Simulation summary

crystal, symmetry, system, lab value, method, calculated bandgap [eV]
hexagonal YPdAl, P-62m, -, -, DFT-PBEsol, 0.0
Ga₂AlP₂As, No. 156, -, -, HSE06@PBE, 2.2
(112̄0)-oriented NiPt surface, No. 166, 6.7 Å thick film, "bulk Pt0.5Ni0.5 (alloy, disordered fcc, Fm-3m): band gap = 0 eV (a metal, no gap)", DFT (LDA), 0.0
CoNi₂Cl₅Br, No. 8, -, -, DFT-PBEsol, 0.2
ordered Mg₀.₅Zn₀.₅S₀.₅Se₀.₅, No. 156, -, -, HSE06@PBE, 2.9
MgO, -, -, band gap = 7.8 eV (direct), DFT-PBEsol, 4.6
(112̄0)-oriented rhombohedral LiNbO₃ surface, No. 161, 7.7 Å thick film, "bulk LiNbO3 (R3c): optical gap = 3.68 eV (direct, stoichiometric composition)", HSE06@PBE, 4.6
In2SbBi, -, "(11-20) film, about 7 Å thick ({110} on the underlying cubic axes), with P for the outermost Bi", -, hybrid DFT (HSE06), 0.8
ordered Sn₀.₅Si₀.₅O₂, No. 65, -, -, DFT-PBEsol, 1.7
(0001)-oriented Al₂O₃ surface, No. 152, 5.5 Å thick film, bulk Al2O3 (phase not stated): band gap = 8.8 eV (approximate), HSE06@PBE, 5.3
ordered AlAs₀.₂Sb₀.₈, No. 8, -, -, LAK, 1.5
diamond-cubic Ge, Fd-3m, -, -, hybrid DFT (HSE06), 0.3